Calculated properties

Q: What does PET-MAD-S 1.6 (machine-learned potential) give for ordered In₀.₈Ga₀.₂P₀.₆Sb₀.₄ (R3m, #160)?
A: The lowest optical phonon at the zone centre (negative if imaginary) is 29.93 cm⁻¹.

Q: What does PET-OMAD-S (machine-learned potential) give for MgHg₂S₃ (Pmn2₁, #31)?
A: The lowest optical phonon at the zone centre (negative if imaginary) is 20.33 cm⁻¹.

Task: estimate the DFT (LDA) result for Sc₂Ge₂Te₅ (P3̄m1, #164).
Answer: lowest optical phonon at the zone centre (negative if imaginary) 38.67 cm⁻¹

Q: What does PET-OMat-S (machine-learned potential) give for FeNbO4 (Cmmm) (remark: not the ground state)?
A: The lowest optical phonon at the zone centre (negative if imaginary) is -101.7 cm⁻¹.

Q: What does MEAM (force field) give for rock-salt TiC (biaxial ε_∥ = +1%, (111) plane)?
A: The lowest optical phonon at the zone centre (negative if imaginary) is 690.1 cm⁻¹.

Experiment gives PbF2 (Fm-3m) an electronic permittivity of 2.9 (fluorite, approximate value) and a refractive index of 1.766 (8-coordinated Pb, at 589 nm).
Task: estimate the BLYP result for PbF₂ (Fm3̄m, #225).
Answer: lowest optical phonon at the zone centre (negative if imaginary) 96.69 cm⁻¹, mean electronic relative permittivity 3.159, long-wavelength refractive index (mean over directions) 1.778 and birefringence (extraordinary less ordinary index) 0.000

Task: estimate the PBEsol+D3 result for a sheet of PbHgSe₂ (biaxial strain ε_∥ = +1.5%).
Answer: lowest optical phonon at the zone centre (negative if imaginary) 11.95 cm⁻¹

Q: What does SevenNet-l3i5 (machine-learned potential) give for Ni₂OSe (R3̄m, #166)?
A: The lowest optical phonon at the zone centre (negative if imaginary) is -171.7 cm⁻¹.

Task: estimate the DFT-PBE result for Rb2PdCl4 (P4/mmm).
Answer: lowest optical phonon at the zone centre (negative if imaginary) 60.69 cm⁻¹

Task: estimate the DFT-PBEsol result for NiSi (Pmmn, #59) ([010] axis strained uniaxially by +2.4%).
Answer: lowest optical phonon at the zone centre (negative if imaginary) 173.3 cm⁻¹

Q: What does DFT-PBE give for ordered CuIn₀.₅Ga₀.₅O₂ (Pmma, #51)?
A: The lowest optical phonon at the zone centre (negative if imaginary) is 41.33 cm⁻¹.

Q: What does MACE-MPA-0 (machine-learned potential) give for CdMn₅S₆ (C2/m, #12) (remark: not the ground state)?
A: The lowest optical phonon at the zone centre (negative if imaginary) is 50.97 cm⁻¹.

Q: What does PET-MAD-S 1.6 (machine-learned potential) give for GaAl2P3 (Imm2) (on the lattice of GaAl2As3)?
A: The lowest optical phonon at the zone centre (negative if imaginary) is 120.6 cm⁻¹.

Q: What does DFT-r2SCAN give for TiNbRu₂ (Fm3̄m, #225) (at 15 GPa)?
A: The lowest optical phonon at the zone centre (negative if imaginary) is 206.3 cm⁻¹.

Q: What does DFT-PBE give for α-GeTe (R3m, #160) ([0001] axis strained uniaxially by +2.4%)?
A: The lowest optical phonon at the zone centre (negative if imaginary) is 123.3 cm⁻¹.

Task: estimate the DFT-PBEsol result for delafossite AgAlO₂ (R3̄m, #166).
Answer: lowest optical phonon at the zone centre (negative if imaginary) 100.3 cm⁻¹